{"formula": "NiSi(111) slab with Ni/Si termination and a CH adsorbate layer", "case": "slab area 1.16 × 10⁻¹⁴ cm² per cell", "xc": "optB88-vdW//rev-vdW-DF2", "remark": "not checked against measurements; the surface itself rearranges; lies above a mixture of thinner and denser layers in rev-vdW-DF2", "mean formation energy per adsorbate (8.6 per nm², against CH4(g) and H2(g)) [eV]": 1.29}
{"formula": "an adlayer of Me-amd on Al/Co-terminated CoAl(110)", "case": "1.6 nm² cell, Me-amd: N,N'-dimethylacetamidinate", "xc": "optB88-vdW//rev-vdW-DF2", "remark": "not checked against measurements; at best metastable in rev-vdW-DF2; a forced packing, past saturation; the program warned about an electronic state", "mean formation energy per adsorbate (5.0 per nm², against CH4(g), NH3(g) and H2(g)) [eV]": 4.50}
{"formula": "layer of CH3O adsorbed on the silicon-terminated (021) face of C49-TiSi2 (indexed with a < c < b)", "case": "slab area 1.36 × 10⁻¹⁴ cm² per cell", "xc": "rev-vdW-DF2", "remark": "not checked against measurements; the surface itself rearranges; at best metastable in rev-vdW-DF2", "mean formation energy per adsorbate (11.8 per nm², against CH4(g), H2O(g) and H2(g)) [eV]": 0.42}
{"formula": "atomic carbon overlayer on the silicon-terminated (210) face of TiSi (unit cell with b < c < a)", "case": "slab area 0.97 × 10⁻¹⁴ cm² per cell", "xc": "r²SCAN+rVV10//rev-vdW-DF2", "remark": "not checked against measurements", "mean formation energy per adsorbate (1.0 per nm², against CH4(g) and H2(g)) [eV]": 2.18}
{"formula": "an adlayer of CoCp on Co/Si-terminated CoSi2(110)", "case": "1.21 nm² cell", "xc": "optB88-vdW//rev-vdW-DF2", "remark": "not checked against measurements", "mean formation energy per adsorbate (0.8 per nm², against Co(s), CH4(g) and H2(g)) [eV]": 4.36, "mean formation energy per adsorbate (1.6 per nm², against Co(s), CH4(g) and H2(g)) [eV]": 4.21, "mean formation energy per adsorbate (2.5 per nm², against Co(s), CH4(g) and H2(g)) [eV]": 4.48, "mean formation energy per adsorbate (3.3 per nm², against Co(s), CH4(g) and H2(g)) [eV]": 4.68}
{"formula": "SiH on Si-terminated t-MoSi2(112)", "case": "slab area 1.24 × 10⁻¹⁴ cm² per cell", "xc": "r²SCAN+rVV10//rev-vdW-DF2", "remark": "not checked against measurements", "mean formation energy per adsorbate (0.8 per nm², against SiH4(g) and H2(g)) [eV]": -0.36, "mean formation energy per adsorbate (7.3 per nm², against SiH4(g) and H2(g)) [eV]": -0.28, "mean formation energy per adsorbate (9.7 per nm², against SiH4(g) and H2(g)) [eV]": -0.20}
{"formula": "adlayer of tmm on Ru(10-15)", "case": "1.35 nm² cell, tmm: trimethylenemethane", "xc": "r²SCAN+rVV10//rev-vdW-DF2", "remark": "may be too high, as it was run without spin", "mean formation energy per adsorbate (0.7 per nm², against CH4(g) and H2(g)) [eV]": 2.10, "mean formation energy per adsorbate (1.5 per nm², against CH4(g) and H2(g)) [eV]": 2.18, "mean formation energy per adsorbate (3.0 per nm², against CH4(g) and H2(g)) [eV]": 2.40, "mean formation energy per adsorbate (3.7 per nm², against CH4(g) and H2(g)) [eV]": 2.80}
{"formula": "an adlayer of (CH3)3CN on Mo(111)", "case": "1.2 nm² cell", "xc": "optB88-vdW//rev-vdW-DF2", "remark": "not checked against measurements; a forced packing, past saturation", "mean formation energy per adsorbate (5.0 per nm², against CH4(g), NH3(g) and H2(g)) [eV]": 2.66}
{"formula": "CH/TaSi2(10-12) adlayer system with Si termination", "case": "slab area 1.53 × 10⁻¹⁴ cm² per cell", "xc": "optB88-vdW//rev-vdW-DF2", "remark": "not checked against measurements; the surface itself rearranges", "mean formation energy per adsorbate (7.9 per nm², against CH4(g) and H2(g)) [eV]": 1.14, "mean formation energy per adsorbate (9.8 per nm², against CH4(g) and H2(g)) [eV]": 1.28, "mean formation energy per adsorbate (10.5 per nm², against CH4(g) and H2(g)) [eV]": 1.30}
{"formula": "an adlayer of OH on N-terminated ε-TaN(10-11)", "case": "1.12 nm² cell", "xc": "rev-vdW-DF2", "remark": "not checked against measurements", "mean formation energy per adsorbate (0.9 per nm², against H2O(g) and H2(g)) [eV]": -2.15, "mean formation energy per adsorbate (3.6 per nm², against H2O(g) and H2(g)) [eV]": -2.14, "mean formation energy per adsorbate (5.4 per nm², against H2O(g) and H2(g)) [eV]": -1.93, "mean formation energy per adsorbate (7.1 per nm², against H2O(g) and H2(g)) [eV]": -1.83, "mean formation energy per adsorbate (8.9 per nm², against H2O(g) and H2(g)) [eV]": -1.73, "mean formation energy per adsorbate (10.7 per nm², against H2O(g) and H2(g)) [eV]": -1.57}
{"formula": "an adlayer of atomic O on Pt(111)", "case": "1.29 nm² cell", "xc": "rev-vdW-DF2", "mean formation energy per adsorbate (0.8 per nm², against O2(g)) [eV]": -1.35, "mean formation energy per adsorbate (2.3 per nm², against O2(g)) [eV]": -1.30, "mean formation energy per adsorbate (4.7 per nm², against O2(g)) [eV]": -1.17, "mean formation energy per adsorbate (7.0 per nm², against O2(g)) [eV]": -1.02, "mean formation energy per adsorbate (9.3 per nm², against O2(g)) [eV]": -0.85, "mean formation energy per adsorbate (14.8 per nm², against O2(g)) [eV]": -0.31}
{"formula": "OH/Mo3Si(110) adlayer system with Si termination", "case": "slab area 1.35 × 10⁻¹⁴ cm² per cell", "xc": "RPBE//rev-vdW-DF2", "remark": "not checked against measurements", "mean formation energy per adsorbate (0.7 per nm², against H2O(g) and H2(g)) [eV]": -0.53, "mean formation energy per adsorbate (8.9 per nm², against H2O(g) and H2(g)) [eV]": -0.46}
{"formula": "adlayer of RhCp on Rh(211)", "case": "slab area 1.78 × 10⁻¹⁴ cm² per cell", "xc": "r²SCAN+rVV10//rev-vdW-DF2", "remark": "not checked against measurements; the slab's lower magnetic state isn't used", "mean formation energy per adsorbate (0.6 per nm², against Rh(s), CH4(g) and H2(g)) [eV]": 4.55, "mean formation energy per adsorbate (1.1 per nm², against Rh(s), CH4(g) and H2(g)) [eV]": 4.41, "mean formation energy per adsorbate (1.7 per nm², against Rh(s), CH4(g) and H2(g)) [eV]": 4.59, "mean formation energy per adsorbate (2.2 per nm², against Rh(s), CH4(g) and H2(g)) [eV]": 4.60, "mean formation energy per adsorbate (2.8 per nm², against Rh(s), CH4(g) and H2(g)) [eV]": 4.71, "mean formation energy per adsorbate (3.4 per nm², against Rh(s), CH4(g) and H2(g)) [eV]": 4.85}
{"formula": "layer of I adatoms on ScSi(010) with Sc/Si termination (c < a < b setting)", "case": "slab area 1.16 × 10⁻¹⁴ cm² per cell", "xc": "r²SCAN+rVV10//rev-vdW-DF2", "remark": "not checked against measurements; the program warned about an electronic state", "mean formation energy per adsorbate (6.0 per nm², against I2(g)) [eV]": -2.47, "mean formation energy per adsorbate (6.9 per nm², against I2(g)) [eV]": -2.35}
{"formula": "H adatom overlayer on Co(0001)", "case": "slab area 0.85 × 10⁻¹⁴ cm² per cell", "xc": "r²SCAN+rVV10//rev-vdW-DF2", "remark": "not checked against measurements; its magnetic state may differ from rev-vdW-DF2's", "mean formation energy per adsorbate (23.5 per nm², against H2(g)) [eV]": -0.30}
{"formula": "(CH3)3CN/W(110)", "case": "slab area 1.78 × 10⁻¹⁴ cm² per cell", "xc": "r²SCAN+rVV10//rev-vdW-DF2", "remark": "not checked against measurements", "mean formation energy per adsorbate (0.6 per nm², against CH4(g), NH3(g) and H2(g)) [eV]": 0.74, "mean formation energy per adsorbate (1.1 per nm², against CH4(g), NH3(g) and H2(g)) [eV]": 0.70, "mean formation energy per adsorbate (1.7 per nm², against CH4(g), NH3(g) and H2(g)) [eV]": 0.69, "mean formation energy per adsorbate (2.2 per nm², against CH4(g), NH3(g) and H2(g)) [eV]": 0.67, "mean formation energy per adsorbate (2.8 per nm², against CH4(g), NH3(g) and H2(g)) [eV]": 0.83, "mean formation energy per adsorbate (3.4 per nm², against CH4(g), NH3(g) and H2(g)) [eV]": 1.02}